DFT results

When the Tc_Al defect in AlN (charge +1, spin 1/2, about Cs symmetry, nucleus: Al with 4 N at 1.86 to 1.95 Å, 2.93 Å from the atom with the most spin) is calculated with PBEsol on HSE06 geometries, the quadrupole coupling eQVzz/h of ²⁷Al is 8.07 MHz and the net spin on the atom (in its Voronoi cell) is 0.013 electrons. We ran DFT-HSE06 on Hg on Al's site in α-Al2O3 (R-3c) (charge +1, spin 1, about C3 symmetry, nucleus: Al with 6 O at 1.84 to 1.98 Å, 3.27 Å from the atom with the most spin, mean of 3 alike) and found that its quadrupole coupling eQVzz/h of ²⁷Al is 2.63 MHz, its field-gradient asymmetry η is 0.66, its net spin on the atom (in its Voronoi cell) is -0.001 electrons, its net s spin on the atom (in its PAW sphere) is -0.001 electrons and its net p spin on the atom (in its PAW sphere) is -0.001 electrons.